DFT results

compound & case & method & remark & result \\
\hline
surface reaction CH$_{3}$CH$_{2}$I_ads → CH$_{2}$CH$_{2}$I_ads + H_ads on Mo(110) with 2.7 × 10¹⁴ cm⁻² of preadsorbed CH$_{2}$CHCH$_{2}$ & 1.12 nm² surface supercell & harmonic transition-state theory on optB88-vdW//rev-vdW-DF2 & the same calculation in rev-vdW-DF2 missed its lab check on clean surfaces' barriers; the barrier may be too high, as the path starts above the reactants' lowest state; any barrier to entering the layer is left out; the saddle is mainly another motion than the bond's breaking; further bonds break past the saddle & log10 of the reactive sticking probability at 300 °C, assuming no blocking by the layer 0.0 \\
the reaction POF3* → PF3* + O* on Ir(111) precovered with 2.9 PF3 per nm² & 1.03 nm² cell & harmonic transition-state theory on optB88-vdW//rev-vdW-DF2 & the same calculation in rev-vdW-DF2 missed its lab check on clean surfaces' barriers; any barrier to entering the layer is left out & log10 of the reactive sticking probability at 300 °C, assuming no blocking by the layer -0.1 \\
reaction Cu(acac)2* → Cu(acac)* + acac* on Al-terminated θ-CuAl2(001) precovered with 15.9 Al per nm² & 1.83 nm² cell, acac: acetylacetonate & harmonic transition-state theory on rev-vdW-DF2 & this method missed its lab check on clean surfaces' barriers; the saddle is mainly another motion than the bond's breaking; may be too fast, as any rise to the separated fragments isn't counted & log10 of the reaction probability per incident gas molecule at 300 °C 0.0 \\
surface reaction CH$_{3}$OH_ads → CH$_{3}$O_ads + H_ads on Rh(111) with 3.0 × 10¹⁴ cm⁻² of preadsorbed CH$_{2}$CHCH$_{2}$ & 1.01 nm² surface supercell & harmonic transition-state theory on RPBE//rev-vdW-DF2 & any barrier to entering the layer is left out & log10 of the reactive sticking probability at 300 °C, assuming no blocking by the layer -12.9 \\
elementary step H$_{2}$O* → OH* + H* on EtCp-covered Ru(0001) (1.9 EtCp nm⁻²) & 1.59 nm² surface supercell & harmonic transition-state theory on RPBE//rev-vdW-DF2 & any barrier to entering the layer is left out & log10 of the reactive sticking probability at 300 °C, assuming no blocking by the layer -9.4 \\
the reaction Al(acac)I2* → Al(acac)I* + I* on Al/Co-terminated CoAl(110) & acac: acetylacetonate & harmonic transition-state theory on optB88-vdW//rev-vdW-DF2 & the same calculation in rev-vdW-DF2 missed its lab check on barriers; the barrier may be far too high, as the path may not begin at the reactant's lowest pose & log10 of the reaction probability per incident gas molecule at 300 °C 0.0 \\
the reaction Mo(N(CH3)2)4* → Mo(CH3NCH2)(N(CH3)2)3* + H* on Si-terminated tetragonal MoSi2(112) precovered with 15.7 Si per nm² & 1.65 nm² cell & harmonic transition-state theory on r2SCAN+rVV10//rev-vdW-DF2 & the same calculation in rev-vdW-DF2 missed its lab check on clean surfaces' barriers; the barrier may be too high, as the path starts above the reactants' lowest state; the layer rearranges into a lower form than its reference; the search may have missed a lower arrangement of the layer; the layer is metastable; may be too fast, as any rise to the separated fragments isn't counted & log10 of the reaction probability per incident gas molecule at 300 °C 0.0 \\
reaction Ni(CH2CHCH2)(Cp)* → Ni(cyclo[CCHCHCHCH])(CH2CHCH2)* + H* on Al/Ni-terminated NiAl(110) precovered with 3.2 I per nm² & 0.94 nm² surface supercell & harmonic transition-state theory on RPBE//rev-vdW-DF2 & - & log10 of the reactive sticking probability at 300 °C, assuming no blocking by the layer -19.2 \\